Calculated properties

* β-Ga2O3 (C2/m), vanadium (V, which isn't a vacancy) on Ga's site, charge +1, spin 1/2, on the Ga site with 6 O at a mean 2.00 Å, about Cs symmetry: PBEsol on HSE06 geometries total spin population on the Ga atoms 0.03 electrons, total spin population on the O atoms 0.01 electrons, total spin population on the V atoms 0.96 electrons